Computed values

(101) ordered Zr₀.₅Ti₀.₅C surface [C2/m, No. 12]
functional: r2SCAN
work function: 4.26 eV